First-principles data

Formula; Space group; Theory; Valence spin splitting [meV]; Valence spin splitting coefficient α [eV Å]; Conduction spin splitting [meV]; Conduction spin splitting coefficient α [eV Å]
C13H18N4S; P-1, triclinic; r2SCAN with spin–orbit coupling; 0.00; 0.00; 0.00; 0.00